Crystal, Space group, Method, Result
Zn2NiBa, "Cmcm, no. 63", r2SCAN meta-GGA, superconducting gap Δ 0.081 meV; London length λ_L 58 nm; coherence length ξ 890 nm; renormalized Sommerfeld coefficient γ_0(1 + λ_ep) 7.7 mJ/(K² mol of formula units); spin-summed density of states at the Fermi energy 0.55 per eV per atom; ω_p 4.1 eV
PdSrAs, "P6_3/mmc, no. 194", r2SCAN meta-GGA, superconducting gap Δ 0.16 meV; relative variation of the superconducting energy gap Δ 53 %; London length λ_L 52 nm; coherence length ξ 500 nm; renormalized Sommerfeld coefficient γ_0(1 + λ_ep) 6.4 mJ/(K² mol of formula units); spin-summed density of states at the Fermi energy 0.60 per eV per atom